Simulation summary

gaseous TaF(OH), name: fluoro(hydroxo)tantalum by binary-encounter-Bethe (BEB) theory on Hartree-Fock orbitals with an ωB97M-V threshold (remark: not checked against measurements; Hartree-Fock's electronic state may differ from DFT's; a ground state's spin is unsure) → electron-impact total ionization cross section (TICS) at 8 eV 0.0587 Å², electron-impact total ionization cross section (TICS) at 10 eV 0.598 Å², electron-impact total ionization cross section (TICS) at 12 eV 1.22 Å², electron-impact total ionization cross section (TICS) at 15 eV 2.05 Å², electron-impact total ionization cross section (TICS) at 20 eV 3.53 Å², electron-impact total ionization cross section (TICS) at 30 eV 5.64 Å²
single N-for-O substitution in a low-density model of amorphous InGaZnO4 at 5.53 g/cm³, at an O site originally bonded to Ga at 1.90 Å, Zn at 2.02 Å, In at 2.11 Å, Zn at 2.12 Å, Fermi level at the conduction band minimum, against ½N2 and ½O2 by HISS (remark: a learned potential made the glass; not checked against measurements, and a related check on crystals missed; one site in one model) → energy of formation for charge state +1 6.15 eV, energy of formation for charge state -1 3.62 eV
hydroxylated w-ZnO(0001) with a bridging OH coverage of 5.6 nm⁻², Sn atom (in C6H18N3Sn; bonded to 3 N, and to 2 O of the surface) of the adsorbed product of the step O-H* + Sn(NMe2)4 → O-Sn(NMe2)3* + HNMe2, coverage 0.92 per nm² by PBEsol ΔSCF on r2SCAN+rVV10 geometries (remark: its lab check passed, but had no case like this; the slab has an unscreened polarization field; the slab's own field lowers the top's lines by roughly 0.2 eV against the substrate's; its calibration, in a metal, may not carry over; the product may have lower forms) → Sn 3d5/2 XPS peak position on a binding-energy scale zeroed at the adsorbate-free surface's vacuum level and calibrated with one measured line 489.05 eV
bare W(110) slab, surface W atom (bonded to H and 10 W; level with the adsorbate-free surface's top heavy atom; one of 6 alike) beside reacted GeH4 (split into GeH (on W) and 3 × H (on W)), coverage 0.88 per nm² by PBEsol ΔSCF on r2SCAN+rVV10 geometries (remark: its lab check passed, but had no case like this; other products may be lower) → binding energy of the W 4f7/2 photoemission line (zero at the Fermi level, calibrated using one measured line) 31.20 eV, W 4f7/2 CLS relative to the substrate component -0.19 eV
CH3C(C)C(CH2)CH3* + O* -> CH3C(CH2)C(C)CH2* + OH* on Ru (10-15) by r2SCAN+rVV10//rev-vdW-DF2 (remark: not checked against measurements) → reaction energy with each species adsorbed separately -0.03 eV
macedonite (TiPbO3), Ru interstitial (Ru_{i}), in the growth that favours it most, with chemical potentials relative to the elements of 0 eV for Ru by r2SCAN with HSE06 band edges (remark: a lower state may be missing; an unsure finite-size correction; not checked against measurements) → E_f(q = +6, EF = E_VBM) -1.45 eV, E_f(q = +5, EF = E_VBM) -1.48 eV, E_f(q = +4, EF = E_VBM) -1.49 eV
gaseous HfCp(OMe)2⁺, singlet, cation of: (cyclopentadienyl)dimethoxohafnium by ωB97X-D3(BJ) → length of the shortest bond between central Hf and ligand C 2.454 Å, longest center-to-ligand Hf–C distance 2.482 Å, central atom–ligand distance d(Hf–O) 1.886 Å, Cp–Hf–O bond angle 123 deg, angle between two Hf–O bonds 113 deg
amorphous indium gallium zinc oxide with an atomic ratio of In:Ga:Zn = 3:1:2, O atom (bonded to 3 In; 3.93 Å from the defect) at an O vacancy holding one H (charge -1; as H on metal; the missing O was bonded to 4 In; nearest metals In at 1.9 Å, In at 2.0 Å, In at 2.3 Å, In at 2.3 Å and Ga at 3.5 Å) by r2SCAN meta-GGA (remark: not checked against measurements; a learned potential made the glass; metals trap two of the electrons, and in HSE06 such forms are almost never as stable as charge +1; without the cell's charged background, about 0.2 eV higher per unit of positive charge; with the core hole its sign may differ) → initial-state oxygen 1s core-electron binding energy minus its mean value in the film without defects -0.39 eV, initial-state ΔBE(O 1s) vs. the same atom without the defect -0.04 eV
methylated a-SiO2 slab modeling SiOCH, bearing 2.8 Si-CH3 groups and 1.4 OH groups per nm², (benzene)(1,3-cyclohexadiene)ruthenium adsorbed, 1.45 nm² cell by transition-state theory on r2SCAN+rVV10 (remark: not checked against measurements; one patch of a glass that a learned potential made; the slab may have a lower form) → Arrhenius activation energy of molecular desorption at 250 °C 0.70 eV, base-10 logarithm of the Arrhenius A factor for non-dissociative desorption in s⁻¹ at 250 °C 18.1, log10 of the first-order rate constant for molecular desorption in s⁻¹ at 150 °C 9.7, log10 of the first-order rate constant for molecular desorption in s⁻¹ at 250 °C 11.3, log10 of the first-order rate constant for molecular desorption in s⁻¹ at 350 °C 12.4, log10 of the first-order rate constant for molecular desorption in s⁻¹ at 450 °C 13.2
gas-phase reaction Hf(CH3)2Cp2 + Si(OH)(NH2)3 → Hf(OSi(NH2)3)(CH3)Cp2 + CH4, second reactant: a molecular model of a silanol on nitride; surface modeled: silicon nitride by ωB97X-D3(BJ) → entropy change from separated reactants to the transition state on the singlet potential energy surface at 298 K and 1 bar -219.1 J/(mol K), ZPE contribution to ΔH‡ relative to the separated reactants on the singlet surface 2.3 kJ/mol
gas-phase reaction SiMe3Cl + NH3 → SiMe2Cl(NH2) + CH4 by CCSD(T)//PBE0-D3(BJ) → reaction enthalpy at 298 K -63.4 kJ/mol
unsupported 6-cation-layer HfO2 (100) slab cleaved from the antipolar Pbca phase, indexed on a 10.0 × 5.2 × 5.0 Å cell, with 4 H2O taken up on each face per 26 Å² cell by r2SCAN+rVV10 (remark: not checked against measurements) → avg. bond length of surface O (CN = 4) 2.16 Å, average q_Bader of surface O bound to 4 cations -1.34 e, mean cation–OH bond distance for 1-fold coordinated OH at the surface 2.01 Å, average Bader charge per surface OH with 1 cation neighbor -0.66 e, mean d(M–OH) for surface OH bonded to 2 cations 2.13 Å, mean net Bader charge of OH bridging 2 cations at the surface -0.67 e
vacancy-compensated La-doped Pca2₁ ZrO2 (La on 6.25% of cation sites, vacancies on 1.56% of O sites) with the dopants filling adjacent cation planes normal to b in turn, stress-free, Zr30La2O63 cell, uniform polarization reversal through the tetragonal structure by r2SCAN+rVV10 → mean displacement of the anion sublattice relative to the cation sublattice 0.526 Å, path-averaged dynamical charge of the anion -1.97 e
Si(110), with one H on each top Si atom, etch step (*Si)SiH3 + H(g) → *Si• + SiH4(g) (H• breaking the last Si-Si back bond; once the site has reacted with 2 H2), 1.25 nm² cell by r2SCAN+rVV10 (remark: its k-points omit Γ, so the gap may be too wide) → vacuum-referenced highest occupied eigenvalue of the slab prior to the step -5.33 eV, E_LUMO − E_vac of the slab before reaction -3.22 eV
Zr(NEtMe)4 adsorbed on bare bixbyite In2O3(111), coverage 0.56 per nm², intact by RPBE-D3//r2SCAN+rVV10 (remark: not checked against measurements) → adsorption energy (negative if bound) -2.38 eV
TiN(111), with a full layer of O in the places of the next N, and H on one O in three, MoCl5 adsorbed on a full inhibitor layer of trimethoxy(propyl)silane (bound by Si(nPr)(OMe)3 + H* → SiC5H13O2* + CH4O; 1.8 per nm²), less one molecule per cell,, 1.62 nm² cell by transition-state theory on optB88-vdW//r2SCAN+rVV10 (remark: not checked against measurements; each molecule is taken to wait as the bound ion; the adsorbed precursor is ionized, so this holds only at about one per cell; with estimated vibrations) → Arrhenius activation energy of molecular desorption at 400 °C 2.09 eV, log10 of the first-order rate constant for molecular desorption in s⁻¹ at 250 °C -3.4, log10 of the first-order rate constant for molecular desorption in s⁻¹ at 400 °C 1.2, log10 of the first-order rate constant for molecular desorption in s⁻¹ at 550 °C 4.0